First-principles data

According to PET-OMat-S (machine-learned potential), Mn3Co3Ni2 (Immm) (+2% biaxial strain in the (100) plane) has an energy difference ΔE with respect to the unstrained lattice of 4.057 meV per atom and an average of the two in-plane principal stresses (tension taken as positive) of 2.925 GPa.

According to DFT (r2SCAN), trigonal BiInAu3 (P3m1, No. 156) (biaxial ε∥ = +3%, (0001) plane) has a V/N of 23.7 Å3/atom.